Simulation summary

Q: What does PBEsol give for B1 In1 P2 (R3m)?
A: The volume is 17.9 Å³/atom.